1. α-cristobalite SiO2(101) with 4.9 single silanols per nm², band of the antisymmetric N-C stretch of CH3 bonded to N (mixed with the rock of CH3 bonded to N; one mode per cell) at the reacting site after the step O-Hf(C5H5)(NMe2)2* → O-HfH(C5H5)(NMe2)* + MeN=CH2 (earlier: HfCp(NMe2)3 binds at O-H and loses NMe2 as HNMe2), 1.6 nm² cell: rev-vdW-DF2 (remark: the product may have lower forms) mean length of the stretching bonds 1.455 Å
2. bare m-HfO2(001) surface, C atom (in C3H10NSi; bonded to 3 H and Si; one of 3 alike) of reacted SiMe3(NHSiMe3) (split into C3H10NSi (on Hf) and C3H9Si (on O)), coverage 0.95 per nm²: HSE06 ΔSCF on r2SCAN+rVV10 geometries (remark: not checked against measurements; the surface is metastable, as it has a lower form; other products may be lower) core-level C 1s binding-energy shift (relative to C bonded to 3 H and Si in gaseous SiMe3(NHSiMe3)) -0.51 eV